[AM05] Si5C3Ge2 [I-4m2] (remark: doubtful: it includes the strain energy of another functional's geometry): formation energy = 0.21 eV per atom
[SevenNet-0+D3(BJ) (machine-learned potential)] monoclinic SrCaMgTeO6 [Cm]: formation energy = -2.46 eV per atom
[LDA] tetragonal Hf3TiCN3 [P4mm] (remark: doubtful: it includes the strain energy of another functional's geometry): formation energy = -1.89 eV per atom
[HSE] orthorhombic W3Ag [Immm] (remark: doubtful: it includes the strain energy of another functional's geometry): formation energy = 0.67 eV per atom
[GGA-PBEsol] tetragonal Ba2CuO4 [I4/mmm]: formation energy = -1.82 eV per atom
[r²SCAN] triclinic Na2HgSnSeS3 [P1]: formation energy = -0.80 eV per atom
[rVV10] LaSc2F3At6 [Cm]: formation energy = -2.13 eV per atom
[HSE] orthorhombic CsRb3TeSe [I2_12_12_1]: formation energy = -1.13 eV per atom
[GGA-PBEsol] rhombohedral BaCu2Si [R-3m]: formation energy = -0.29 eV per atom
[vdW-DF3-opt1] monoclinic Sn2HfF8 [C2/m]: formation energy = -3.07 eV per atom
[r²SCAN+D4] Ag2Tl [Cm]: formation energy = 0.13 eV per atom
[PET-OMAD-S+D3(BJ) (machine-learned potential)] tetragonal Cu2InGaSe4 [I-4]: formation energy = -0.36 eV per atom
[HSE] cubic Cu7In [Fm-3m]: formation energy = 0.00 eV per atom
[HSE] Pb3Ge5 [Pmm2]: formation energy = 0.22 eV per atom
[HSE] hexagonal Ca3AgAl3Sn2 [P-62m] (remark: doubtful: it includes the strain energy of another functional's geometry): formation energy = -0.45 eV per atom
[HSE] orthorhombic Cd7S4Te3 [Imm2]: formation energy = -0.67 eV per atom